Computed values

[r²SCAN+rVV10] Pb3O4 [No. 55], uniaxially strained by -0.5% along [100]: electron band mass = 0.55 m_e
[DFT-LDA] NbSeSH [R3m], -4.5% uniaxial strain along [11-20] (remark: doubtful): electron band mass = 0.63 m_e
[DFT-LDA] BaLi2O2 [No. 141]: electron band mass = 0.41 m_e
[vdW-DF-C09] KAgCrO4 [No. 82]: electron band mass = 1.31 m_e